Simulation summary

crystal	symmetry	system	functional	remark	result
orthorhombic Bi₃NbO₇	C222₁	start: r²SCAN	GW (G₀W₀@r²SCAN)	-	calculated bandgap energy 3.21 eV
NdFe4B4	P42/n	-	r²SCAN	-	cell volume per atom 10.9 Å3/atom
monoclinic CsTeSe₃	P2₁/c	-	HSE	-	calculated bandgap energy 1.41 eV
Cd₂Ir₂O₇ pyrochlore	-	-	GGA-PBEsol	-	ΔHf -0.96 eV per atom
Sr3Cu2Fe2O5Se2	I4/mmm	-	r²SCAN	-	ΔHf -1.93 eV per atom
cubic Ti₃Cd₃O	Fd3̄m	-	GGA-PBEsol	-	D_calc 7.46 g cm⁻³; ΔE vs. competing phases 167 meV atom⁻¹; total DOS at the Fermi energy 0.76 per eV per atom
KAlTe2	I4/mcm	neutral Al vacancy	r²SCAN+rVV10	-	ΔM_tot per vacancy 1 Bohr magnetons
monoclinic CaYF₅ (111)	C2/c	-	r²SCAN	-	surface formation energy 0.55 J m⁻²
tetragonal Ca₂Pd₅P₂ (112)	P4/mmm	-	r²SCAN	-	electron work function 3.90 eV
monoclinic HgZn₂Se₃	Cc	-	r²SCAN	-	elastic shear modulus 23 GPa; tensile modulus 62 GPa
trigonal Zn₂Fe(PO₄)₂	P3̄	-	r²SCAN+U	-	calculated bandgap energy 2.92 eV
Cu2MoO4	Fddd	-	DD-RSH-CAM with spin-orbit coupling	-	calculated bandgap energy 3.53 eV
rhombohedral Zr₂NiAl₃	R3̄m	-	r²SCAN	59% if the elements aren't told apart	area fraction of the dominant facet family in the Wulff shape 31 %
MgBe2Te3	Cmc21	-	G₀W₀@r²SCAN	-	calculated Eg (G0W0) 3.74 eV
cubic perovskite KPaO₃	-	-	r²SCAN	-	calculated minimum vertical gap between the valence and conduction bands 3.68 eV
hexagonal Co₃Ni (0001)	P6₃/mmc	-	r²SCAN	-	r2SCAN energy change on adsorption of H₂O without dissociation -0.34 eV
monoclinic BaCaAg	P2₁/c	-	r²SCAN	-	cell volume per atom 38.1 Å3/atom
trigonal WNiP₈	P3̄1c	-	r²SCAN	-	total magnetic moment per atom 0.00 Bohr magnetons per atom
hexagonal MgZr₃C₂	P6₃/mmc	-	r²SCAN	-	D_calc 5.18 g cm⁻³; ΔE vs. competing phases 21 meV atom⁻¹; cohesion energy 6.38 eV per atom; total DOS at the Fermi energy 0.48 per eV per atom
In7AlP8	F-43m	-	r²SCAN+rVV10	-	total magnetic moment per atom 0.00 Bohr magnetons per atom
orthorhombic CsCeCdTe₃	Cmcm	-	r²SCAN+rVV10	-	ΔHf -1.32 eV per atom
tetragonal TaCuGa₂	P4/mmm	-	r²SCAN	-	cell volume per atom 14.6 Å3/atom
rhombohedral Sc₈Ti₉WB₃₆ (011̄2)	R3̄m	-	GGA-PBEsol	-	surface formation energy 3.10 J m⁻²
trigonal Ti₆O₂N	P3̄1m	-	r²SCAN	-	ΔHf -1.79 eV per atom